Computed values

formula, symmetry, case, functional, remark, result
ordered VW0.5Mo0.5, "Fm-3m, No. 225", at 6 GPa, PBEsol, without LO-TO splitting, highest zone-center phonon frequency 306 cm⁻¹
CuLi4, "I4/mmm, No. 139", -, r2SCAN, -, lowest optical phonon at the zone centre (negative if imaginary) 87.03 cm⁻¹